First-principles data

formula  symmetry  system  functional  result
ZrSiC2(11-20)  R3m  6.6 Å thick film  r²SCAN  ionization potential 3.61 eV
NbW2MoSe8  Pmm2  -  GFN1-xTB (tight binding)  density of states within about 0.4 eV of the Fermi level 0.308 states/eV per atom
SnSSe  P63mc  sheet, 2 layers  rev-vdW-DF2  cleavage energy 0.30 J/m2
Ca3Ag3PAs2  P3  -  GGA-PBEsol  lattice constant a 7.037 Å; lattice constant c 4.218 Å
Al2NP  P3m1  -  GGA-PBE  volume 15.2 Å³/atom
ordered AgGa0.5Al0.5S2  I-4  v_S^0 defect, 32-atom simulation cell, with respect to the elemental phases  GGA-PBEsol  formation energy 2.54 eV
InFe3O6  R3  Hg_In defect, 1-in-4 replacement  GGA-PBEsol  lattice constant a 5.124 Å; lattice constant c 13.79 Å; mean distance from the doped site to its 6 nearest neighbours 2.403 Å; change in volume per atom 0.094 %
α-Ta2C  -  W_Ta defect, 1-in-18 replacement  GGA-PBEsol  substitution energy 0.75 eV
B2PAs  P-4m2  -  r²SCAN  lattice constant a 3.292 Å; lattice constant c 4.662 Å
SnC  R3m  B_C defect (site 2 of 5), 20% B doping  DFT-LDA  calculated gap between filled and empty levels 0.000 eV
ordered Hf0.5Zr0.5Cl4  P2  -  PBE+D3(BJ)  highest zone-centre vibration of the computed cell 393.4 cm⁻¹; energy of mixing from HfCl4 and ZrCl4 in the P2/c structure -0.125 meV/atom
BiSbSeTe2  R3m  nanosheet, 2-layer  MACE-MPA-0+D3(BJ) (machine-learned potential)  cleavage energy 0.46 J/m2